r²SCAN+rVV10 with HSE06 band edges gives the point defect V_P in orthorhombic strontium calcium phosphide (Sr₂CaP₂) (Ibam) a unpaired electrons (charge +2) of 1, a unpaired electrons (charge +1) of 0.00 and a unpaired electrons (charge 0) of 1.
r²SCAN+rVV10 with HSE06 band edges predicts that the point defect Mn_Mg in trigonal ordered MgTe₀.₅S₀.₅ (P3m1) (1b site (1/3, 2/3, 0.44)) has a unpaired electrons (charge +1) of 4 and a unpaired electrons (charge 0) of 5.
r²SCAN with HSE06 band edges gives the point defect Oᵢ in trigonal magnesium zinc oxide (Mg₂ZnO₃) (P3̄m1) a unpaired electrons (charge +1) of 1, a unpaired electrons (charge 0) of 0.00 and a unpaired electrons (charge -2) of 0.00.
r²SCAN with HSE06 band edges predicts that the point defect Baᵢ in orthorhombic barium titanium oxide (BaTiO₃) (C222₁) has a unpaired electrons (charge +2) of 0.00 and a unpaired electrons (charge +1) of 1.
r²SCAN with HSE06 band edges predicts that the point defect Al_Mg in orthorhombic cesium magnesium hydride (Cs₄Mg₃H₁₀) (Cmce) (site 4a: 0 0 0) (remark: further charges may be stable) has a unpaired electrons (charge +1) of 0.00 and a unpaired electrons (charge 0) of 1.
r²SCAN+rVV10 with HSE06 band edges gives the point defect Zn_Ga in monoclinic indium gallium fluoride (In₂GaF₅) (C2/c) (remark: further charges may be stable) a unpaired electrons (charge 0) of 1 and a unpaired electrons (charge -1) of 0.00.
r²SCAN with HSE06 band edges predicts that the point defect Fe_Mo in triclinic Ag₂Mo₂O₇ (2i Wyckoff site with reduced coordinates (0.33, 0.32, 0.75)) (remark: further charges may be stable) has a unpaired electrons (charge +1) of 5, a unpaired electrons (charge -1) of 3, a unpaired electrons (charge -2) of 4 and a unpaired electrons (charge -3) of 5.
r²SCAN with HSE06 band edges predicts that the point defect V_Sn in MgAgAs-type ScAuSn has a unpaired electrons (charge -1) of 3.
r²SCAN+rVV10 with HSE06 band edges gives the point defect V_In in orthorhombic indium gallium aluminum antimonide (InGaAlSb₃) (Imm2) (remark: further charges may be stable) a unpaired electrons (charge +1) of 0.00, a unpaired electrons (charge -2) of 1 and a unpaired electrons (charge -3) of 0.00.
r²SCAN with HSE06 band edges predicts that the point defect Oᵢ in triclinic ordered Hf₀.₂₅Ti₀.₇₅O₂ (P1̄) has a unpaired electrons (charge +2) of 0.00, a unpaired electrons (charge +1) of 1, a unpaired electrons (charge 0) of 0.00 and a unpaired electrons (charge -2) of 0.00.
r²SCAN with HSE06 band edges predicts that the point defect V_Si in triclinic Ge₇Si₂₅ (P1) (site 1a: 0.87 0.88 0.13) (remark: further charges may be stable) has a unpaired electrons (charge 0) of 0.00, a unpaired electrons (charge -1) of 1 and a unpaired electrons (charge -2) of 0.00.
r²SCAN with HSE06 band edges predicts that the point defect Hᵢ in tetragonal strontium sulfide (SrS₂) (I4/mcm) has a unpaired electrons (charge +1) of 0.00, a unpaired electrons (charge 0) of 1 and a unpaired electrons (charge -1) of 0.00.
r²SCAN with HSE06 band edges gives the point defect B_P in monoclinic Na₃BP₂ (P2₁/c) (Wyckoff position 4e at (0.45, 0.06, 0.73)) a unpaired electrons (charge +1) of 1, a unpaired electrons (charge 0) of 2, a unpaired electrons (charge -1) of 1 and a unpaired electrons (charge -2) of 0.00.
r²SCAN with HSE06 band edges gives the point defect Laᵢ in alpha-LaB₃O₆ a unpaired electrons (charge +3) of 0.00, a unpaired electrons (charge +2) of 1, a unpaired electrons (charge +1) of 0.00, a unpaired electrons (charge 0) of 1 and a unpaired electrons (charge -1) of 2.
r²SCAN with HSE06 band edges gives the point defect Cl_S in monoclinic Sr₂P₂S₆ (P2₁/c) (Wyckoff position 4e at (0.36, 0.5, 0.26)) (remark: further charges may be stable) a unpaired electrons (charge +1) of 0.00, a unpaired electrons (charge 0) of 1 and a unpaired electrons (charge -1) of 0.00.
r²SCAN with HSE06 band edges predicts that the point defect Nb_Ti in pseudobrookite-type Al₂TiO₅ (remark: further charges may be stable) has a unpaired electrons (charge +1) of 0.00 and a unpaired electrons (charge 0) of 1.
r²SCAN with HSE06 band edges predicts that the point defect N_O in mazorite (Ba₃(PO₄)₂) (18h site at (0.15, 0.85, 0.57)) has a unpaired electrons (charge +1) of 2, a unpaired electrons (charge 0) of 1 and a unpaired electrons (charge -1) of 0.00.
r²SCAN with HSE06 band edges gives the point defect Sc_Cu in trigonal copper scandium sulfide (CuScS₂) (P3m1) (remark: further charges may be stable) a unpaired electrons (charge +2) of 0.00 and a unpaired electrons (charge +1) of 1.
r²SCAN+rVV10 with HSE06 band edges gives the point defect Zr_Sc in rhombohedral cesium lithium scandium chloride (Cs₂LiScCl₆) (R3̄m) (crystallographic site 3b, atomic coordinates (0, 0, 0.5)) (remark: further charges may be stable) a unpaired electrons (charge +1) of 0.00 and a unpaired electrons (charge 0) of 1.
r²SCAN with HSE06 band edges predicts that Ga on Y's site in Y3GaS6 (Cmc21) (site 8b at 0.18 0.4 0.09) has a unpaired electrons (charge +2) of 0.00, a unpaired electrons (charge 0) of 0.00, a unpaired electrons (charge -1) of 1 and a unpaired electrons (charge -2) of 0.00.
r²SCAN with HSE06 band edges gives the point defect Mg_Ge in monoclinic Mg₂Ge₃O₈ (C2/m) (site 2a: 0 0 0) (remark: further charges may be stable) a unpaired electrons (charge -1) of 1 and a unpaired electrons (charge -2) of 0.00.
r²SCAN+rVV10 with HSE06 band edges predicts that the point defect Eu_La in tetragonal LaPS₄ (I4₁/acd) (crystallographic site 8b, atomic coordinates (0, 0.25, 0.12)) has a unpaired electrons (charge 0) of 6 and a unpaired electrons (charge -1) of 7.
r²SCAN+rVV10 with HSE06 band edges predicts that interstitial Se in BaIn2Se4 (Fddd) has a unpaired electrons (charge +2) of 0.00, a unpaired electrons (charge +1) of 1, a unpaired electrons (charge 0) of 0.00 and a unpaired electrons (charge -2) of 0.00.
r²SCAN with HSE06 band edges predicts that the point defect Vac_Bi in orthorhombic BiVO₄ (remark: further charges may be stable) has a unpaired electrons (charge +3) of 0.00, a unpaired electrons (charge +2) of 1, a unpaired electrons (charge +1) of 2 and a unpaired electrons (charge -3) of 0.00.
r²SCAN+rVV10 with HSE06 band edges predicts that the point defect Re_W in 3R-WSe₂ has a unpaired electrons (charge +1) of 0.00 and a unpaired electrons (charge 0) of 1.
r²SCAN with HSE06 band edges gives the point defect Hf_Cu in monoclinic Cu₂HfTe₂Se (C2/m) (4i Wyckoff site with reduced coordinates (0.05, 0, 0.16)) a unpaired electrons (charge +2) of 1 and a unpaired electrons (charge 0) of 1.
r²SCAN+rVV10 with HSE06 band edges predicts that the point defect V_Ag in tetragonal K₅AgO₂S (P4/mmm) has a unpaired electrons (charge +1) of 0.00, a unpaired electrons (charge 0) of 1 and a unpaired electrons (charge -1) of 0.00.
r²SCAN+rVV10 with HSE06 band edges predicts that a vanadium atom occupying a silicon lattice site in monoclinic Ba₂SiSe₄ (P2₁/m) has a unpaired electrons (charge +1) of 0.00, a unpaired electrons (charge 0) of 1, a unpaired electrons (charge -1) of 2 and a unpaired electrons (charge -2) of 3.
r²SCAN+rVV10 with HSE06 band edges gives interstitial Zr in 1T-ZrS2 (P-3m1) (remark: further charges may be stable) a unpaired electrons (charge +4) of 0.00, a unpaired electrons (charge +3) of 1 and a unpaired electrons (charge +2) of 0.00.
r²SCAN with HSE06 band edges gives the point defect V_Pb in triclinic lead zirconium titanium oxide (Pb₄Zr₃TiO₁₂) (P1) (site 1a: 0.24 0.5 0.74) (remark: further charges may be stable) a unpaired electrons (charge -1) of 1 and a unpaired electrons (charge -2) of 0.00.
r²SCAN with HSE06 band edges predicts that the point defect Niᵢ in monoclinic ZrO₂ (remark: further charges may be stable) has a unpaired electrons (charge +3) of 1, a unpaired electrons (charge +2) of 0.00, a unpaired electrons (charge +1) of 1 and a unpaired electrons (charge 0) of 0.00.
r²SCAN with HSE06 band edges gives the point defect B_Sn in tetragonal Ta-Fe-Pt-Sn compound Ta₂FePtSn₂ (I4̄2d) (remark: further charges may be stable) a unpaired electrons (charge 0) of 1 and a unpaired electrons (charge -1) of 0.00.